DFT results

compound & space group & case & theory & standard deviation σ$_{BEEF}$ of the binding energy of adsorbed OOH [eV] \\
\hline
Ag$_{3}$Sb (100) surface & Pmmn, No. 59 & slab: large & the study of adsorption in BEEF-vdW (on RPBE's structures) & 0.37 \\